DFT results

Fe$_{2}$CuGe$_{2}$ contact to 6H-SiC (0001) by r²SCAN => areal energy density of the interface 1.91 J/m^2
HfPd$_{3}$ contact to ZnO (0001) by r²SCAN => areal energy density of the interface 0.33 J/m^2
Al$_{0.9}$Mg$_{0.1}$O$_{1.45}$ deposited on GaN by r2SCAN with hybrid band edges (remark: a learned potential made the glass) => valence-edge offset (barrier for holes) 1.579 eV
AuCu on AlN(000-1) by r2SCAN with HSE06 band edges (remark: this method failed its lab check) => barrier height Φ$_{Bn}$ 4.18 eV, barrier height Φ$_{Bp}$ 1.42 eV